amorphous MoO3 with 4.1 OH per nm² (a model of molybdenum's native oxide) versus amorphous SiO2 with 4.1 OH per nm², initial uptake of (benzene)(1,3-cyclohexadiene)ruthenium with no inhibitor, precursor at 10 Pa | transition-state theory on HSE06-D3(BJ)//r²SCAN+rVV10 (no better than guessing on published processes) (remark: r2SCAN+rVV10 missed its lab check on sticking probabilities; first steps on ideal surfaces, not a film's selectivity; one patch of a glass that a learned potential made; the limits are for a further step that takes 1 s or no time; the slab has a lower form; this approach missed its lab check on selectivity; uptake on SiO2 may be too low; uptake on oxidised Mo is rough) | lower limit of log10 of the uptake rate on oxidized Mo over that on SiO$_{2}$ at 150 °C -3.7 | lower limit of log10 of the uptake rate on oxidized Mo over that on SiO$_{2}$ at 250 °C -3.1 | lower limit of log10 of the uptake rate on oxidized Mo over that on SiO$_{2}$ at 350 °C -3.5 | log10(r$_{ox}$-Mo/r_SiO$_{2}$) upper bound (150 °C) 4.7 | log10(r$_{ox}$-Mo/r_SiO$_{2}$) upper bound (250 °C) 2.1 | log10(r$_{ox}$-Mo/r_SiO$_{2}$) upper bound (350 °C) 4.8